DFT results

We ran r2SCAN on monoclinic GaIn3Sr3 (C2/m) and found that its Fermi-level density of states is 0.39 per eV per atom.
We ran r2SCAN on Mn2VAl (P4/mmm) and found that its Im ε_inter at ħω = 0.5 eV is 21, its Im ε_inter at ħω = 0.75 eV is 30, its Im ε_inter at ħω = 1 eV is 23, its Im ε_inter at ħω = 1.25 eV is 22, its Im ε_inter at ħω = 1.5 eV is 23 and its Im ε_inter at ħω = 2 eV is 19.
We ran r2SCAN on L12 PbPt3 and found that its bulk modulus B is 192 GPa.
We ran r2SCAN on tetragonal PdPt4Si3Sr2 (P-4m2) and found that its Fermi-level density of states is 0.50 per eV per atom.